DFT results

* Mg$_{2}$BeGa$_{4}$Al$_{2}$Te$_{12}$ in No. 5: derived from HSE06, and from the study of doping limits (r2SCAN, against HSE06's band edges) energy difference between the n-type and p-type doping limits 0.67 eV
* Na$_{2}$GeSe$_{3}$ in No. 14: derived from HSE06, and from the study of doping limits (r2SCAN+rVV10, against HSE06's band edges) energy difference between the n-type and p-type doping limits 1.52 eV
* NaAg2Mg2Ga3S8 in P2: derived from HSE06, and from the study of doping limits (r2SCAN, against HSE06's band edges) energy difference between the n-type and p-type doping limits 1.21 eV
* MgCd$_{2}$O$_{3}$ in No. 36: derived from HSE06, and from the study of doping limits (r2SCAN, against HSE06's band edges) energy difference between the n-type and p-type doping limits 3.69 eV
* Li$_{2}$CdSiTe$_{2}$S$_{2}$ in No. 5: derived from HSE06, and from the study of doping limits (r2SCAN, against HSE06's band edges) energy difference between the n-type and p-type doping limits 0.76 eV
* Mg3HgAl4Se10 in C2: derived from HSE06, and from the study of doping limits (r2SCAN, against HSE06's band edges) energy difference between the n-type and p-type doping limits 0.89 eV
* Li4MgGe2TeSe6 in Cc: derived from HSE06, and from the study of doping limits (r2SCAN, against HSE06's band edges) energy difference between the n-type and p-type doping limits 0.88 eV
* CsTb$_{5}$S$_{8}$ in No. 12: derived from HSE06, and from the study of doping limits (r2SCAN+rVV10, against HSE06's band edges) energy difference between the n-type and p-type doping limits 3.04 eV
* MgSc8(SH)6S10 in C2: derived from HSE06, and from the study of doping limits (r2SCAN, against HSE06's band edges) energy difference between the n-type and p-type doping limits 0.60 eV
* YAsTe in Pnma: derived from HSE06, and from the study of doping limits (r2SCAN+rVV10, against HSE06's band edges) energy difference between the n-type and p-type doping limits 1.57 eV
* Ge5Si11 in P1: derived from HSE06, and from the study of doping limits (r2SCAN, against HSE06's band edges) energy difference between the n-type and p-type doping limits 3.49 eV
* SbAsI$_{6}$ in No. 146: derived from HSE06, and from the study of doping limits (r2SCAN+rVV10, against HSE06's band edges) energy difference between the n-type and p-type doping limits 0.92 eV
* Al$_{2}$Si$_{34}$C$_{35}$O in No. 25: derived from HSE06, and from the study of doping limits (r2SCAN, against HSE06's band edges) energy difference between the n-type and p-type doping limits 0.44 eV
* MgSc$_{4}$(SH)$_{2}$S$_{6}$ in No. 44: derived from HSE06, and from the study of doping limits (r2SCAN, against HSE06's band edges) energy difference between the n-type and p-type doping limits 0.38 eV
* SrLaInS4 in Pnma: derived from HSE06, and from the study of doping limits (r2SCAN+rVV10, against HSE06's band edges) energy difference between the n-type and p-type doping limits 0.86 eV
* MgIn4Al2SiP8 in P2: derived from HSE06, and from the study of doping limits (r2SCAN+rVV10, against HSE06's band edges) energy difference between the n-type and p-type doping limits 0.33 eV